Calculated properties

| Crystal | Symmetry | Method | ΔEf [eV per atom] |
|---|---|---|---|
| AlCr2WO8 | Imm2, No. 44 | r2SCAN+U | -2.4 |
| ZrTi2Al | Cmcm, No. 63 | GGA-PBE | -0.3 |